We ran PET-OMat-S (machine-learned potential) on the (10-10) surface of hcp Ir (space group P63/mmc) (7.1 Å film) and found that its surface energy σ is 2.19 J/m^2.
When the (010) Na2MnCl4 surface (space group Pbam) (12.0 Å thick film) is calculated with PBE+U (remark: doubtful: it includes the strain energy of another functional's geometry), the surface energy σ is 0.21 J/m^2.
We ran PET-OMAD-S (machine-learned potential) on the (0001) hexagonal niobium disilicide surface (11.0 Å thick film) and found that its surface energy σ is 2.13 J/m^2.
We ran PBEsol on the (0001) surface of Sc2O3 (space group P-3m1) (16.7 Å film) and found that its surface energy σ is 0.61 J/m^2.